Calculated properties

β-silicon nitride, (Ge_Si–Si_N) defect complex, charge +2, Cs symmetry, local vibrational mode: the 2nd highest of 3, mostly of atoms other than the defect's Si, in a phonon gap | r2SCAN meta-GGA (remark: its lab check passed, but had no case like this) | harmonic vibrational wavenumber 807 cm-1